r²SCAN+D3(BJ) gives 1T-niobium ditelluride (uniaxially strained by -1.5% along [1-100]) a min. optical phonon freq. at Γ (imag. as negative) of 112.3 cm⁻¹.

r²SCAN gives tetragonal CuInSiSe4 (No. 82) a min. optical phonon freq. at Γ (imag. as negative) of 62.76 cm⁻¹, an ε_∞ (isotropic average) of 7.496 and a zero-frequency electronic refractive index (directional average) of 2.738.

rVV10 gives orthorhombic bromine pentafluoride (No. 36) (remark: doubtful: it relaxed to a cell whose proportions differ from the given one's by over 8%) a min. optical phonon freq. at Γ (imag. as negative) of -38.33 cm⁻¹.

r²SCAN gives trigonal Al6N5As (No. 157) a min. optical phonon freq. at Γ (imag. as negative) of 182.0 cm⁻¹.

PBE0 predicts that rhombohedral CsMgZnBO3Br2 (No. 146) has a min. optical phonon freq. at Γ (imag. as negative) of 33.10 cm⁻¹.

PBEsol predicts that AlGeO3 (P-31m) (at 5 GPa) has a min. optical phonon freq. at Γ (imag. as negative) of 191.2 cm⁻¹, a κ_l,avg (300 K) of 46.17 W/mK, a basal-plane (⊥ c) lattice thermal conductivity at T = 300 K of 52.84 W/mK, a c-axis lattice thermal conductivity at 300 K of 32.84 W/mK and a lattice thermal conductivity (κ_xx + κ_yy + κ_zz)/3 at 300 K with one isotope per element of 47.86 W/mK.

PET-MAD-S 1.6 (machine-learned potential) gives MgCd3S3Se (P3m1) (at 2 GPa) a min. optical phonon freq. at Γ (imag. as negative) of 29.67 cm⁻¹.

Vashishta (force field) gives zinc-blende indium phosphide (No. 216) ((110) plane strained biaxially by -1%) a min. optical phonon freq. at Γ (imag. as negative) of 327.1 cm⁻¹.

PBEsol gives tetragonal AgCuIn2Te4 (No. 82) (pressurized to 1 GPa) a min. optical phonon freq. at Γ (imag. as negative) of 36.84 cm⁻¹.

r²SCAN predicts that tetragonal Y4Au3Zn (No. 123) has a min. optical phonon freq. at Γ (imag. as negative) of 41.13 cm⁻¹.

EAM (force field) predicts that Ta3Pd (Pm-3n) has a min. optical phonon freq. at Γ (imag. as negative) of 74.79 cm⁻¹.

MACE-MPA-0 (machine-learned potential) predicts that tetragonal Nb5Cu (No. 123) has a min. optical phonon freq. at Γ (imag. as negative) of 79.53 cm⁻¹.